H interstitial near the interface of noncrystalline SiO₂ on noncrystalline InGaZnO₄ (model 2) (d = 5.1 Å from interface 2 into a-InGaZnO₄, bonding: 1 O (q = +1), 1 Ga (q = -1)) was studied in HISS (remark: one site in one model; one charge is only metastable; the same calculation in HSE06 missed its lab check), where its Fermi level above the amorphous InGaZnO₄ VBM at which charge states +1 and -1 have equal formation energy equals 4.40 eV.